DFT results

Compound & Space group & Case & Method & Remark & Result \\
\hline
anatase polymorph of TiO2 with substitution of 2 Ti by P and 2 O by N in every 8 formula units & - & lowest in energy of the arrangements tried, cell shape and volume relaxed, space group P21, parent anatase cell axes with a ≤ b & PBEsol on r²SCAN+rVV10 geometries & this method missed its lab check & optical permittivity along a 5.95; optical permittivity along b 5.95; optical permittivity along c 5.24 \\
monoclinic gallium sesquioxide & - & H-N pair (H_i–N_O), charge +1, spin 1/2, on the O site with 3 Ga at a mean 1.87 Å, about C1 symmetry, nucleus: Ga with 3 O at 1.80 to 1.94 Å and 1 N at 1.87 Å, 1.87 Å from the atom with the most spin & PBEsol on HSE06 geometries & this charge is never the stable one & quadrupole coupling eQVzz/h of ⁶⁹Ga 41.8 MHz; net spin on the atom (in its Voronoi cell) 0.001 electrons \\
InGaZnO4 & P2/m & interstitial Ga, with its cations ordered, in its lowest form at each charge & HSE & the same atoms are lower as another defect; not checked against measurements & relaxation volume (charge +1, Fermi level at the valence band top) 25.9 Å³; relaxation volume (charge +1, Fermi level at the conduction band bottom) 29.6 Å³; slope of the formation energy with tensile biaxial strain in the (001) plane (charge +1, Fermi level at the valence band top) 101 meV/%; slope of the formation energy with tensile strain under uniaxial stress along [100] (charge +1, Fermi level at the valence band top) 26 meV/% \\
aqueous-phase oxidation of GeH2(OH)-SnH3 (a cluster representing GeSn) at the Ge-Sn bond by the HO2⁻ ion & - & microsolvated by 3 additional H2O, etchant at 1 M, multistep oxidative route, not the lowest identified & ωB97M-V/SMD//B3LYP-D4 & this method missed its lab check; rough, as a constrained structure stands in for a saddle & Gibbs energy barrier at 25 °C (largest rise from the reactants or any minimum reached first) 76.3 kJ/mol \\
RP-structured Sr2TiO4 & - & I4/mmm structure, constrained to the SrRuO3 lattice in the (001) film plane & r²SCAN+rVV10 & not checked against measurements & mean bond length of Sr 2.667 Å; shortest bond of Sr 2.459 Å; effective coordination number of Sr 8.6; largest displacement of Sr from its ideal site 0.03 Å; mean bond length of Ti 1.961 Å; shortest bond of Ti 1.955 Å \\
Mo (molybdenum) & Im-3m, No. 229 & aluminum as a solute on the (110) face, (5 4 -1) vicinal slab, no reconstruction, steps ∥ [1-11], terraces 11.5 Å across, 1 Al/8.1 Å of step, Al-for-Mo substitution in the surface layer at mid-terrace & GGA-PBEsol & converged only to about 0.04 eV & change in the work function from the clean surface's 0.01 eV \\
wurtzite ZnO & P63mc & Pt on Zn's site & r²SCAN & the spin is unsure & unpaired electrons (charge +3) 1; unpaired electrons (charge 0) 2; unpaired electrons (charge -1) 1; local moment on the Pt atom (charge +3, in its PAW sphere) 0.27 μB; local moment on the Pt atom (charge 0, in its PAW sphere) 1.11 μB; local moment on the Pt atom (charge -1, in its PAW sphere) 0.55 μB \\
alpha-quartz silicon(IV) oxide & - & P dopant on a Si site (PSi), total magnetization (μB): 1 for q = 0, 0 for q = -1, metastable minimum for q = 0 & HSE06 + one-dimensional multiphonon theory & one charge is never the lowest (negative U); one vibration describes it poorly; other routes probably dominate; depends on where the coupling is taken; such values missed their lab check badly, and real capture can be far faster & direct multiphonon capture cross-section at 300 K (hole capture at charge -1) 3.5e-20 cm²; direct multiphonon capture cross-section at 150 K (hole capture at charge -1) 4.7e-20 cm²; direct multiphonon capture cross-section at 450 K (hole capture at charge -1) 4.7e-20 cm²; direct multiphonon capture coefficient at 300 K (hole capture at charge -1) 2e-13 cm³/s; activation energy of the capture cross-section near 300 K (hole capture at charge -1) 0.00 eV \\
TiN(111), with a full layer of NH in the places of the next N & - & band of the N-H stretch of NH bonded to three Ti (12 modes per cell), in-plane cell area of 0.9 nm² & r²SCAN+rVV10 & such values missed their lab check in r2SCAN+rVV10; an idealized termination & harmonic wavenumber of the band's lowest mode 3484 cm-1; harmonic wavenumber of the band's highest mode 3489 cm-1 \\
Si–O bond-breaking reaction with two HF in aqueous etching of SiO2, modeled by the SiF3-OSi(OH)3 cluster & - & microsolvated by 3 additional H2O, c(preassociated etchant) = 1 mol/L, associative path & ωB97M-V/C-PCM//B3LYP-D4 & this method missed its lab check; the change with temperature is unreliable & log10 of the Eyring rate per bond in s⁻¹ (80 °C, 1 mol/L of preassociated etchant) 3.2 \\
the second transition state in the aqueous cleavage of the Al-O bond of Al(OH)2(H2O)-OAl(OH)2(H2O) (a cluster model of Al2O3) by HO2⁻ (keeping its O-O bond) & - & 3 further explicit waters, etchant at 1 mol/L, a path on which the metal first binds the new group; at this point: 2 H transfers & B3LYP-D4/C-PCM & - & Al-O distance (bond to the leaving group) 1.725 Å; magnitude of the imaginary frequency 528 cm-1 \\
one Ne atom on free-standing pristine monolayer 1T-PtSe2 & - & - & rev-vdW-DF2 on r²SCAN+rVV10 geometries & r2SCAN+rVV10 missed its lab check on the few such cases measured & adsorption energy (in its physisorption well, negative if bound) -0.030 eV \\